Relaxed structures from a DFT study of Sn at the Σ7 (321)[-111] symmetric tilt grain boundary in fcc Rh

They can include metastable forms and reference structures, such as a clean host or a free molecule. Learned potentials proposed many of the starting structures, and made any amorphous part.

A slab (Rh143Sn, net moment 3.2 μB), relaxed in r2SCAN with the first 24 atoms held:
144
Lattice="8.7772 -4.1051 0 2.1943 8.2103 0 0 0 36.84" pbc="T T F"
Rh 3.808 -0.15 16.514
Rh 1.614 3.955 16.514
Rh 8.196 3.955 16.514
Rh 6.025 -1.67 17.04
Rh 3.83 2.435 17.04
Rh 10.413 2.435 17.04
Rh 8.342 -2.913 17.57
Rh 6.148 1.192 17.57
Rh 3.953 5.297 17.57
Rh 1.571 -0.426 17.893
Rh 8.153 -0.427 17.893
Rh 5.959 3.678 17.893
Rh 4.862 -0.426 18.942
Rh 2.667 3.678 18.942
Rh 9.25 3.678 18.942
Rh 2.856 1.192 19.265
Rh 9.439 1.192 19.265
Rh 7.245 5.297 19.265
Rh 9.316 -1.67 19.795
Rh 7.122 2.435 19.795
Rh 4.927 6.54 19.795
Rh 0.517 -0.15 20.321
Rh 7.099 -0.15 20.321
Rh 4.905 3.955 20.321
Rh 1.695 0.467 6.492
Rh 8.278 0.467 6.492
Rh 6.083 4.572 6.492
Rh 3.845 -1.025 6.951
Rh 1.65 3.08 6.951
Rh 8.233 3.08 6.951
Rh 6.036 -2.502 7.415
Rh 3.841 1.603 7.415
Rh 1.647 5.708 7.415
Rh 6.041 0.141 7.868
Rh 3.846 4.246 7.868
Rh 10.429 4.246 7.868
Rh 8.212 -1.348 8.345
Rh 6.018 2.757 8.345
Rh 3.824 6.862 8.345
Rh 1.634 1.313 8.911
Rh 8.217 1.313 8.91
Rh 6.023 5.418 8.91
Rh 3.848 -0.136 9.418
Rh 1.653 3.969 9.418
Rh 8.236 3.969 9.418
Rh 6.046 -1.597 9.921
Rh 3.852 2.508 9.921
Rh 10.434 2.508 9.921
Rh 8.236 -3.061 10.416
Rh 6.042 1.045 10.416
Rh 3.848 5.15 10.416
Rh 1.641 -0.427 10.938
Rh 8.224 -0.427 10.938
Rh 6.029 3.678 10.938
Rh 1.641 2.211 11.424
Rh 8.224 2.211 11.424
Rh 6.029 6.316 11.424
Rh 3.841 0.739 11.919
Rh 1.647 4.844 11.919
Rh 8.229 4.844 11.919
Rh 6.028 -0.745 12.453
Rh 3.833 3.36 12.453
Rh 10.416 3.36 12.453
Rh 8.233 -2.212 12.944
Rh 6.039 1.893 12.944
Rh 3.845 5.998 12.944
Rh 1.651 0.436 13.453
Rh 8.234 0.436 13.453
Rh 6.039 4.541 13.453
Rh 3.845 -1.023 13.972
Rh 1.651 3.083 13.972
Rh 8.234 3.083 13.973
Rh 6.037 -2.488 14.482
Rh 3.843 1.617 14.482
Rh 1.648 5.722 14.482
Rh 6.023 0.141 15.003
Rh 3.829 4.246 15.004
Rh 10.412 4.246 15.004
Rh 8.221 -1.332 15.466
Rh 6.026 2.773 15.466
Rh 3.832 6.878 15.466
Rh 1.652 1.333 15.987
Rh 8.236 1.332 15.987
Rh 6.041 5.438 15.987
Rh 7.138 -2.772 20.847
Rh 4.945 1.334 20.847
Rh 2.751 5.439 20.847
Rh 4.928 -1.331 21.367
Rh 2.734 2.775 21.369
Rh 9.319 2.772 21.37
Rh 2.732 0.143 21.835
Rh 9.315 0.142 21.833
Rh 7.121 4.247 21.829
Rh 0.549 1.614 22.357
Rh 7.135 1.617 22.352
Rh 4.939 5.724 22.354
Rh 7.134 -1.024 22.861
Rh 4.942 3.084 22.86
Rh 2.747 7.186 22.863
Rh 4.941 0.437 23.38
Rh 2.749 4.544 23.386
Rh 9.327 4.539 23.381
Rh 4.941 -2.212 23.889
Rh 2.751 1.899 23.896
Rh 9.336 1.896 23.898
Rh 2.734 -0.744 24.382
Rh 9.318 -0.741 24.378
Rh 7.124 3.362 24.375
Rh 0.55 0.745 24.898
Rh 7.136 0.736 24.911
Rh 4.934 4.845 24.918
Rh 7.128 -1.896 25.409
Rh 4.938 2.212 25.409
Rh 2.743 6.316 25.426
Rh 4.934 -0.428 25.894
Rh 2.733 3.665 25.895
Rh 9.325 3.681 25.899
Rh 2.746 1.032 26.421
Rh 9.342 1.053 26.424
Rh 7.141 5.148 26.415
Rh 9.339 -1.601 26.91
Rh 7.124 2.506 26.899
Rh 4.95 6.614 26.921
Rh 0.559 -0.146 27.446
Rh 7.146 -0.132 27.408
Rh 4.94 3.969 27.414
Rh 7.127 -2.795 27.929
Rh 4.933 1.314 27.919
Rh 2.734 5.425 27.951
Rh 4.925 -1.346 28.489
Rh 2.721 2.747 28.489
Rh 9.293 2.778 28.462
Rh 2.76 0.133 28.962
Rh 9.335 0.161 28.962
Rh 7.136 4.241 28.959
Rh 7.13 1.599 29.419
Rh 0.531 1.665 29.424
Rh 4.979 5.689 29.421
Rh 7.14 -1.001 29.878
Rh 4.953 3.074 29.874
Sn 2.726 7.204 30.197
Rh 4.986 0.463 30.346
Rh 2.812 4.513 30.366
Rh 9.297 4.618 30.368
